r2SCANh run on Cd2SnSe3S [Cm] (remark: doubtful: it includes the strain energy of another functional's geometry) finished: Cd2SnSe4–Cd2SnS4 mixing energy (I-42m endmembers as reference) = 1.895 meV/atom
r2SCANh run on ordered Cd2SnSe0.5S3.5 [Pm, no. 6] (remark: doubtful: it includes the strain energy of another functional's geometry) finished: Cd2SnSe4–Cd2SnS4 mixing energy (I-42m endmembers as reference) = 1.459 meV/atom